formula  system  functional  remark  result
(101) surface of α-cristobalite SiO2 with 4.9 Q³ silanols/nm²  band of the bend of OH bonded to Hf and Si (mixed with the bend of OH bonded to Si; one mode per cell) at the reacting site after the step Hf-O-H* + AlMe3 → Hf-O-AlMe2* + CH4 (earlier: HfCl4 binds at O-H and loses Cl as HCl, then H2O replaces the grafted group's Cl with OH, releasing HCl (three times)), supercell cross-section 1.6 nm²  rev-vdW-DF2  such values missed their lab check in r2SCAN+rVV10; the product may have lower forms  harmonic normal-mode frequency 1057 cm-1
Ga at the Al site near the Al0.25Ga0.75N(0001) interface with Al2O3 on top  N-face (000-1) Al0.25Ga0.75N/a-Al2O3 interface 2, site 0.9 Å into the Al2O3, bonded to 1 N + 3 O  HISS  one site in one model; shallow levels aren't counted  stable charge state across the Al0.25Ga0.75N band gap 0.00 e
the aqueous cleavage of the Cd-Te bond of Cd(OH)(H2O)2-TeH (a cluster model of CdTe) by acid hydrolysis with H3O⁺  3 further explicit waters, etchant at 1 mol/L, hydrolysis  ωB97M-V/SMD//B3LYP-D4  this method missed its lab check; the change with temperature is unreliable; the metal has fewer neighbors than in many solids, so may react far more easily than its film; the metal may hold too few waters; ωB97M-V's barriers on metals are below measured ones  Gibbs free energy barrier at 80 °C (largest rise from the reactants or any preceding minimum) 44.8 kJ/mol; decadic logarithm of the Eyring–Polanyi rate per bond in s⁻¹ at 80 °C with etchant at 1 mol dm⁻³ 6.2; Gibbs free energy barrier at 160 °C (largest rise from the reactants or any preceding minimum) 42.1 kJ/mol; decadic logarithm of the Eyring–Polanyi rate per bond in s⁻¹ at 160 °C with etchant at 1 mol dm⁻³ 7.9
bare (-111) surface of monoclinic HfO2  surface O atom (bonded to H and 2 Hf; 0.1 Å above the adsorbate-free surface's top heavy atom) beside reacted H2Se (split into HSe (on Hf) and H (on O)), coverage = 0.76/nm2  HSE06 ΔSCF on r²SCAN+rVV10 geometries  its lab check passed, but had no case like this; other products may be lower  O 1s binding energy (referenced to the vacuum level of the adsorbate-free surface, calibrated to one measured line) 536.96 eV; XPS chemical shift of O 1s from the substrate component 1.48 eV